Simulation summary

Q: What does HSE06 give for orthorhombic ZnHg2MgTe4 (Pmm2)?
A: The atomic volume is 33.3 Å³ per atom.